Calculated properties

[DFT (PBEsol)] MnNi₅Sn₂N₂ in #139: V/N = 11 Å³/atom
[DFT (PBEsol)] BSi₂As in #122, (100) plane strained biaxially by +1%, remaining dimensions unchanged (remark: without LO-TO splitting): highest Γ-point phonon frequency = 723 cm-1
[rVV10] La3YTeSe3At4 in Cm: V/N = 39 Å³/atom
[DFT (PBEsol)] rutile lead dioxide, -1.2% (100) biaxial strain: lowest zone-centre optic mode frequency (negative when imaginary) = 82.55 cm-1
[rMS-RPBEl] ruthenium dioxide in #136, strained +3.38% in shear between [100] and [001]: near-Fermi-level density of states (DOS, window half-width ≈ 0.2 eV) = 0.506 states/eV per atom, E_strain = 4.505 meV per atom, shearing stress = 4.008 GPa
[hybrid DFT (HSE06)] Mg₄Mn₄Si₃Ge in #107, under uniaxial strain of +1% in the [110] direction (remark: not the ground state; doubtful): V/N = 18 Å³/atom
[DFT (r2SCAN)] BeZnS2 in P-4m2, +3% biaxial strain in the (001) plane, other dimensions held: theoretical energy gap = 3.7 eV
[PET-OMat-S (machine-learned potential)] ordered Hf₀.₇₅Ti₀.₂₅O₂ in #12, same cell size and shape as Hf₃ZrO₈ (remark: without LO-TO splitting): highest Γ-point phonon frequency = 722 cm-1
[DFT (PBEsol)] Ba2Nb2O7 in C2/m, -3% uniaxial strain along [010]: lowest zone-centre optic mode frequency (negative when imaginary) = 59.17 cm-1, mean electronic dielectric constant ε∞ = 3.365, direction-averaged n(0) = 1.834
[DFT (r2SCAN)] stannite Cu₂CdSiTe₄: V/N = 28 Å³/atom
[r²SCAN+D3(BJ)] LaSc₂Br₃At₆ in #8: mass density = 6.087 g/cm3, ⟨dNN⟩ = 2.898 Å, unit-cell parameter a = 7.320 Å, b-axis lattice constant = 15.84 Å, cell length c = 8.829 Å, β angle of the conventional unit cell = 112.9 °
[SevenNet-l3i5+D3(BJ) (machine-learned potential)] half-Heusler HfRhBi: bulk elastic modulus = 145 GPa
[DFT (r2SCAN)] Pb₂GeSi₂ in #166, same cell size and shape as Sn₂GeSi₂ (remark: doubtful: a control may not isolate what it is meant to, or may not be quite as described): near-Fermi-level density of states (DOS, window half-width ≈ 0.2 eV) = 0.224 states/eV per atom
[DFT (PBEsol)] B₃N₂P in #119: V/N = 8 Å³/atom
[hybrid DFT (HSE06)] K₄Pd₂S₃O₃ in #8: theoretical energy gap = 1.7 eV
[vdW-DF] Cd₂Zn₂Se₃Te in #5: electron effective mass = 0.06 m_0